Al3 Mg1 Pd3 (R3̄m) by DFT-r2SCAN => principal EFG component Vzz at the Mg site 2.21 ×10²¹ V/m², ηQ(Mg) 0.00, absolute value of eQV_zz/h at the magnesium nucleus 10.6 MHz, highest nuclear quadrupole resonance frequency of magnesium 3.18 MHz, principal EFG component Vzz at the Pd site 3.23 ×10²¹ V/m², ηQ(Pd) 0.14
Li2AgF4 (C2/c) by DFT-r2SCAN => principal EFG component Vzz at the Ag site -8.85 ×10²¹ V/m², ηQ(Ag) 0.42
Cs4CoCl6 (Cc) by r²SCAN+U+rVV10 => principal EFG component Vzz at the Co site 1.06 ×10²¹ V/m², ηQ(Co) 0.30, absolute value of eQV_zz/h at the cobalt nucleus 10.8 MHz, highest nuclear quadrupole resonance frequency of cobalt 2.29 MHz
Ba1 In1 Nb1 O6 Sr1 (F4̄3m) by DFT-r2SCAN => principal EFG component Vzz at the Ba site 0.00 ×10²¹ V/m², principal EFG component Vzz at the Sr site 0.00 ×10²¹ V/m², principal EFG component Vzz at the In site 0.00 ×10²¹ V/m², principal EFG component Vzz at the Nb site 0.00 ×10²¹ V/m², principal EFG component Vzz at the O site 2.80 ×10²¹ V/m², ηQ(O) 0.40
Ni2 Pu1 Si2 (I4/mmm) by DFT-r2SCAN => principal EFG component Vzz at the Ni site -0.85 ×10²¹ V/m², ηQ(Ni) 0.45, absolute value of eQV_zz/h at the nickel nucleus 3.32 MHz, highest nuclear quadrupole resonance frequency of nickel 1.71 MHz, principal EFG component Vzz at the Si site 2.57 ×10²¹ V/m², ηQ(Si) 0.00
Ni8 Si2 Zn1 (C2/m) by DFT-r2SCAN => principal EFG component Vzz at the Zn site -2.32 ×10²¹ V/m², ηQ(Zn) 0.21, absolute value of eQV_zz/h at the zinc nucleus 6.84 MHz, highest nuclear quadrupole resonance frequency of zinc 2.03 MHz, principal EFG component Vzz at the Si site 2.17 ×10²¹ V/m², ηQ(Si) 0.76
Cu1 La1 Ni1 (C2/m) by DFT-r2SCAN => principal EFG component Vzz at the La site 5.63 ×10²¹ V/m², ηQ(La) 0.00, absolute value of eQV_zz/h at the lanthanum nucleus 28.0 MHz, highest nuclear quadrupole resonance frequency of lanthanum 6.01 MHz, principal EFG component Vzz at the Ni site 5.51 ×10²¹ V/m², ηQ(Ni) 0.47
C₁₆H₈F₆O₆S₂ (P1̄) by r²SCAN+rVV10 => principal EFG component Vzz at the S site 6.61 ×10²¹ V/m², ηQ(S) 0.54, absolute value of eQV_zz/h at the sulfur nucleus 11.1 MHz, highest nuclear quadrupole resonance frequency of sulfur 5.81 MHz
Pa2O2SeS2 (R-3m) by r²SCAN+rVV10 => principal EFG component Vzz at the Se site 7.91 ×10²¹ V/m², ηQ(Se) 0.00, principal EFG component Vzz at the S site 3.75 ×10²¹ V/m², ηQ(S) 0.00, absolute value of eQV_zz/h at the sulfur nucleus 6.29 MHz, highest nuclear quadrupole resonance frequency of sulfur 3.15 MHz
Cu2 Ni1 Rh1 (C2/m) by DFT-r2SCAN => principal EFG component Vzz at the Cu site -0.65 ×10²¹ V/m², ηQ(Cu) 0.95, absolute value of eQV_zz/h at the copper nucleus 3.48 MHz, highest nuclear quadrupole resonance frequency of copper 1.98 MHz
SrMgAg2Ga (Imm2) by DFT-r2SCAN => principal EFG component Vzz at the Sr site 2.58 ×10²¹ V/m², ηQ(Sr) 0.41, absolute value of eQV_zz/h at the strontium nucleus 19.1 MHz, highest nuclear quadrupole resonance frequency of strontium 3.13 MHz, principal EFG component Vzz at the Mg site 0.64 ×10²¹ V/m², ηQ(Mg) 0.25
Ca1 La2 Ru1 (P2₁/m) by DFT-r2SCAN => principal EFG component Vzz at the Ca site 0.69 ×10²¹ V/m², ηQ(Ca) 0.88, absolute value of eQV_zz/h at the calcium nucleus 0.684 MHz, highest nuclear quadrupole resonance frequency of calcium 0.134 MHz, principal EFG component Vzz at the Ru site -9.18 ×10²¹ V/m², ηQ(Ru) 0.68
Ga4 Mg3 Rh2 (C2/m) by DFT-r2SCAN => principal EFG component Vzz at the Rh site 2.68 ×10²¹ V/m², ηQ(Rh) 0.69
Mn1 O8 Pd3 (R3̄m) by DFT-r2SCAN => principal EFG component Vzz at the Mn site -2.69 ×10²¹ V/m², ηQ(Mn) 0.00, absolute value of eQV_zz/h at the manganese nucleus 21.5 MHz, highest nuclear quadrupole resonance frequency of manganese 6.45 MHz
Pd2 Ti1 Zn1 (I4/mmm) by DFT-r2SCAN => principal EFG component Vzz at the Ti site 0.20 ×10²¹ V/m², ηQ(Ti) 0.00, absolute value of eQV_zz/h at the titanium nucleus 1.17 MHz, highest nuclear quadrupole resonance frequency of titanium 0.250 MHz, principal EFG component Vzz at the Pd site -2.50 ×10²¹ V/m², ηQ(Pd) 0.00
C12 Cr8 La21 Sb7 (Fm3̄m) by DFT-r2SCAN => principal EFG component Vzz at the Cr site 5.48 ×10²¹ V/m², ηQ(Cr) 0.00, absolute value of eQV_zz/h at the chromium nucleus 19.9 MHz, highest nuclear quadrupole resonance frequency of chromium 9.94 MHz, principal EFG component Vzz at the C site 1.43 ×10²¹ V/m², ηQ(C) 0.58
Ag1 Au5 Zn2 (Pbam) by DFT-r2SCAN => principal EFG component Vzz at the Ag site -4.33 ×10²¹ V/m², ηQ(Ag) 0.41, principal EFG component Vzz at the Zn site -0.42 ×10²¹ V/m², ηQ(Zn) 0.03, absolute value of eQV_zz/h at the zinc nucleus 1.24 MHz, highest nuclear quadrupole resonance frequency of zinc 0.373 MHz
CaFe2O4-type magnesium aluminium oxide by DFT-r2SCAN => principal EFG component Vzz at the Mg site 0.64 ×10²¹ V/m², ηQ(Mg) 0.18, absolute value of eQV_zz/h at the magnesium nucleus 3.08 MHz, highest nuclear quadrupole resonance frequency of magnesium 0.919 MHz
V4W2C3As3 (C2/c) by DFT-r2SCAN => principal EFG component Vzz at the W site 5.54 ×10²¹ V/m², ηQ(W) 0.16
I1 O4 P1 (C2/c) by DFT-r2SCAN => principal EFG component Vzz at the P site 0.81 ×10²¹ V/m², ηQ(P) 0.28, principal EFG component Vzz at the I site -221 ×10²¹ V/m², ηQ(I) 0.03, absolute value of eQV_zz/h at the iodine nucleus 3676 MHz, highest nuclear quadrupole resonance frequency of iodine 1103 MHz
CoZn (P4/mmm) by DFT-r2SCAN => principal EFG component Vzz at the Co site -4.05 ×10²¹ V/m², ηQ(Co) 0.00, absolute value of eQV_zz/h at the cobalt nucleus 41.1 MHz, highest nuclear quadrupole resonance frequency of cobalt 8.82 MHz, principal EFG component Vzz at the Zn site -4.24 ×10²¹ V/m², ηQ(Zn) 0.00
Ir2 Sc1 Ti1 (P4/mmm) by DFT-r2SCAN => principal EFG component Vzz at the Sc site -1.53 ×10²¹ V/m², ηQ(Sc) 0.00, absolute value of eQV_zz/h at the scandium nucleus 8.14 MHz, highest nuclear quadrupole resonance frequency of scandium 1.74 MHz, principal EFG component Vzz at the Ti site -0.24 ×10²¹ V/m², ηQ(Ti) 0.00
potassium hexafluoropalladate(IV) (P3̄m1) by DFT-r2SCAN => principal EFG component Vzz at the K site 0.084 ×10²¹ V/m², ηQ(K) 0.00, absolute value of eQV_zz/h at the potassium nucleus 0.122 MHz, highest nuclear quadrupole resonance frequency of potassium 0.061 MHz, principal EFG component Vzz at the F site 21.7 ×10²¹ V/m², ηQ(F) 0.06
lead molybdenum sulfide (R3̄) by DFT-r2SCAN => principal EFG component Vzz at the Pb site -27.0 ×10²¹ V/m², ηQ(Pb) 0.00, principal EFG component Vzz at the Mo site -2.62 ×10²¹ V/m², ηQ(Mo) 0.83, absolute value of eQV_zz/h at the molybdenum nucleus 1.40 MHz, highest nuclear quadrupole resonance frequency of molybdenum 0.379 MHz